Computed values

ZrTiVSe₆ (space group Cm); LDA; near-Fermi-level density of states (DOS, window half-width ≈ 0.4 eV): 0.580 states/eV per atom; spin polarization near the Fermi level: 27.91 %; largest on-site spin moment: 0.683 Bohr magnetons
Fe₂Al₃Si (space group Fd-3m); HSE06; near-Fermi-level density of states (DOS, window half-width ≈ 0.4 eV): 0.304 states/eV per atom
V₆Ga₂C (space group I4/mmm), neutral vanadium antisite on the gallium site, calculated in a cell of 36 atoms; HSE06 (remark: doubtful: the average over energy may be far from the value at the Fermi level itself, and can even change the other way); near-Fermi-level density of states (DOS, window half-width ≈ 0.4 eV): 0.487 states/eV per atom
Ca3AlO (space group Pm-3m), Ta substituting for Ca, 1 in 24; HSE06 (remark: doubtful); near-Fermi-level density of states (DOS, window half-width ≈ 0.4 eV): 0.329 states/eV per atom
Pt₃Au₂Cu₄ (space group C2/m); HSE06; near-Fermi-level density of states (DOS, window half-width ≈ 0.4 eV): 0.276 states/eV per atom
TiNi₉Sb₂ (space group P4/mmm); HSE06; near-Fermi-level density of states (DOS, window half-width ≈ 0.4 eV): 0.412 states/eV per atom
LaYAuSi₃ (space group Fmmm), neutral yttrium vacancy defect, calculated in a cell of 24 atoms; HSE06; near-Fermi-level density of states (DOS, window half-width ≈ 0.4 eV): 0.309 states/eV per atom
Sc₂CuAl (space group P4/mmm); HSE06; near-Fermi-level density of states (DOS, window half-width ≈ 0.4 eV): 0.485 states/eV per atom
Hf₈Al₂C₃N₃ (space group P-3m1), phosphorus-for-nitrogen substitution (site 2 of 2), on 1 of 9 sublattice sites; PBEsol; near-Fermi-level density of states (DOS, window half-width ≈ 0.4 eV): 0.262 states/eV per atom
TaWMoCo₉ (space group R3m); BEEF-vdW; near-Fermi-level density of states (DOS, window half-width ≈ 0.4 eV): 0.989 states/eV per atom
NiSi (space group Pmmn), aluminum-for-nickel substitution, on 1 of 16 sublattice sites; N12; near-Fermi-level density of states (DOS, window half-width ≈ 0.4 eV): 0.362 states/eV per atom
Fe6Ga2N (space group P4/mmm); r2SCAN+rVV10; near-Fermi-level density of states (DOS, window half-width ≈ 0.4 eV): 0.568 states/eV per atom; spin polarization near the Fermi level: -48.64 %; largest on-site spin moment: 2.756 Bohr magnetons
Ta₂Nb₁₀Sn₃As (space group Pmmm); BEEF-vdW; near-Fermi-level density of states (DOS, window half-width ≈ 0.4 eV): 1.014 states/eV per atom
LaCo₄Al (space group P-6m2), zinc-for-aluminum substitution, on 1 of 6 sublattice sites; r2SCAN; near-Fermi-level density of states (DOS, window half-width ≈ 0.4 eV): 0.908 states/eV per atom; spin polarization near the Fermi level: -53.26 %; total magnetization of the cell: 31.24 Bohr magnetons; largest on-site spin moment: 1.820 Bohr magnetons
LaY₂Ga₆ (space group P-31m); SG4; near-Fermi-level density of states (DOS, window half-width ≈ 0.4 eV): 0.480 states/eV per atom
PdNiIn₄ (space group Fmmm), lead-for-indium substitution, on 1 of 16 sublattice sites; r2SCAN+SOC; near-Fermi-level density of states (DOS, window half-width ≈ 0.4 eV): 0.444 states/eV per atom
BaRh₃Ge₂ (space group P6/mmm); LDA (remark: doubtful); near-Fermi-level density of states (DOS, window half-width ≈ 0.4 eV): 0.386 states/eV per atom
ScRh₃Si₇ (space group R-3c), indium-for-silicon substitution (9-fold site), on 1 of 28 sublattice sites; r2SCAN+SOC; near-Fermi-level density of states (DOS, window half-width ≈ 0.4 eV): 0.104 states/eV per atom
La₈As₃P₃N (space group R-3m), selenium-for-phosphorus substitution, on 1 of 6 sublattice sites; r2SCAN; near-Fermi-level density of states (DOS, window half-width ≈ 0.4 eV): 0.569 states/eV per atom
Sc₆Sb₂As₃Te (space group C2/m), neutral scandium antisite on the antimony site, calculated in a cell of 36 atoms; PBEsol; near-Fermi-level density of states (DOS, window half-width ≈ 0.4 eV): 0.461 states/eV per atom
Co₇Cu₃ (space group P3m1), lithium-for-copper substitution (site 1 of 3), 16.7% Li doping; optB88-vdW; near-Fermi-level density of states (DOS, window half-width ≈ 0.4 eV): 0.885 states/eV per atom; spin polarization near the Fermi level: -49.82 %; total magnetization of the cell: 21.42 Bohr magnetons; largest on-site spin moment: 1.614 Bohr magnetons
Y₃AuAl₃Si₂ (space group P31m); r2SCAN; near-Fermi-level density of states (DOS, window half-width ≈ 0.4 eV): 0.415 states/eV per atom
PuO (space group R-3m), neutral interstitial plutonium, calculated in a cell of 28 atoms; PBEsol (remark: doubtful); near-Fermi-level density of states (DOS, window half-width ≈ 0.4 eV): 1.923 states/eV per atom; spin polarization near the Fermi level: 6.57 %
hcp Fe, substitutional silver impurity, on 1 of 36 sublattice sites; PBEsol (remark: doubtful: it relaxed to a cell whose proportions differ from the given one's by over 8%); near-Fermi-level density of states (DOS, window half-width ≈ 0.4 eV): 1.212 states/eV per atom; spin polarization near the Fermi level: 1.62 %; total magnetization of the cell: 2.289 Bohr magnetons; largest on-site spin moment: 1.059 Bohr magnetons